DFT results

RPBE//rev-vdW-DF2 gives the Cp_ad → CHCHCHCHCH_ad reaction on the (110) face of Mo (remark: not checked against measurements) a ΔE_rxn (species adsorbed separately) of -0.46 eV.
rev-vdW-DF2 gives cyclo[CH2CH2CH2CH2CH]* + * → cyclo[CH2CH2CH2CHCH]* + H* over Ru(0001) (remark: not checked against measurements) a ΔE_rxn (species adsorbed separately) of -0.58 eV.